Calculated properties

compound & system & functional & remark & lower bound on log10(r$_{uptake}$ on W(110) / r$_{uptake}$ on Si$_{3}$N$_{4}$) at 550 °C & upper bound of log_10(r_W(110)/r_Si$_{3}$N$_{4}$), r = uptake rate, at 550 °C \\
\hline
bare W(110) versus amorphous Si$_{3}$N$_{4}$ with 4.3 NH$_{2}$ and 4.3 NH per nm² & initial uptake of MoF6 after the inhibitor bis(dimethylamino)dimethylsilane (100 Pa; a full layer wherever it stays), precursor at 10 Pa & transition-state theory on optB88-vdW//r2SCAN+rVV10 (no better than guessing on published processes) & r2SCAN+rVV10 missed its lab check on sticking probabilities; first steps on ideal surfaces, not a film's selectivity; one patch of a glass that a learned potential made; the limits are for a further step that takes 1 s or no time; the slab has a lower form; this approach missed its lab check on selectivity; uptake on W(110) may be too high & 1.4 & 2.4 \\